We ran r2SCAN on the (100) face of Pt4Pd (C2/m) (4.0 Å film) and found that its near-Fermi-level density of states (DOS, window half-width ≈ 0.2 eV) is 1.742 states/eV per atom. When rutile vanadium dioxide is calculated with WC, the near-Fermi-level density of states (DOS, window half-width ≈ 0.2 eV) is 0.476 states/eV per atom, the degree of spin polarisation around EF is 94.91 % and the largest on-site spin moment is 1.014 μ_B. We ran r2SCAN on the (10-10) face of NbMo2 (P-3m1) (11.6 Å film) and found that its near-Fermi-level density of states (DOS, window half-width ≈ 0.2 eV) is 0.704 states/eV per atom. We ran revPBE on the (001) face of CrB-type nickel monoboride (10.4 Å film) and found that its near-Fermi-level density of states (DOS, window half-width ≈ 0.2 eV) is 0.283 states/eV per atom. When CdMnTe2 (P-3m1) is calculated with PBEsol (remark: not the ground state), the near-Fermi-level density of states (DOS, window half-width ≈ 0.2 eV) is 0.266 states/eV per atom, the avg. Fermi velocity vF is 3.662 10⁵ m/s, the degree of spin polarisation around EF is 15.15 % and the largest on-site spin moment is 4.348 μ_B. When a sheet of GaSbTe3 (R3m) (3 layers) is calculated with r2SCAN (remark: doubtful), the near-Fermi-level density of states (DOS, window half-width ≈ 0.2 eV) is 0.285 states/eV per atom. When the (10-10) face of AuCuSn2 (P-3m1) (7.3 Å film) is calculated with optB88-vdW (remark: doubtful), the near-Fermi-level density of states (DOS, window half-width ≈ 0.2 eV) is 0.546 states/eV per atom. We ran PBE on a (0001)-cut slab of ScCd3 (about 7 Å thick, with Mg for the outermost Cd) (remark: doubtful) and found that its near-Fermi-level density of states (DOS, window half-width ≈ 0.2 eV) is 0.826 states/eV per atom. When the (100) face of W3Mo2 (C2/m) (10.6 Å film) is calculated with PBE, the near-Fermi-level density of states (DOS, window half-width ≈ 0.2 eV) is 0.714 states/eV per atom. When AlB2-type molybdenum diboride is calculated with LDA, the near-Fermi-level density of states (DOS, window half-width ≈ 0.2 eV) is 0.494 states/eV per atom and the avg. Fermi velocity vF is 6.452 10⁵ m/s. When a (001)-cut slab of Pt2Ni3Cu (about 12 Å thick ({101} on the underlying tetragonal axes)) is calculated with PBEsol (remark: doubtful), the near-Fermi-level density of states (DOS, window half-width ≈ 0.2 eV) is 1.707 states/eV per atom. When the (101) face of silver(II) oxide (P4_2/mmc) (8.3 Å film) is calculated with PBEsol, the near-Fermi-level density of states (DOS, window half-width ≈ 0.2 eV) is 0.580 states/eV per atom. We ran PBEsol on a (100)-cut slab of BaIn4 (about 7 Å thick, with Mg for the outermost In) (remark: doubtful) and found that its near-Fermi-level density of states (DOS, window half-width ≈ 0.2 eV) is 0.789 states/eV per atom. We ran PBEsol on the (111) surface of fluorite-type CoSi2 (Fm-3m) (9.2 Å film) and found that its near-Fermi-level density of states (DOS, window half-width ≈ 0.2 eV) is 0.660 states/eV per atom. We ran PBEsol on the (010) face of Si3CSn2 (Imm2) (11.8 Å film) (remark: doubtful) and found that its near-Fermi-level density of states (DOS, window half-width ≈ 0.2 eV) is 0.228 states/eV per atom. We ran r2SCAN on the (110) face of V2MoRu (Fm-3m) (6.4 Å film) (remark: doubtful: the k-mesh, or the interpolation on it, may be too coarse) and found that its near-Fermi-level density of states (DOS, window half-width ≈ 0.2 eV) is 0.757 states/eV per atom.